Calculated properties

gas-phase reaction PCl2(OSiMe3) → PCl2 + OSiMe3 by a collision-limit estimate on r2SCAN-D4//PBE0-D3(BJ) (remark: not checked against measurements) => upper-limit estimate of log10(k_∞ / s⁻¹) at T = 200 °C -24.7, upper-limit estimate of log10(k_∞ / s⁻¹) at T = 300 °C -16.9, upper-limit estimate of log10(k_∞ / s⁻¹) at T = 400 °C -11.5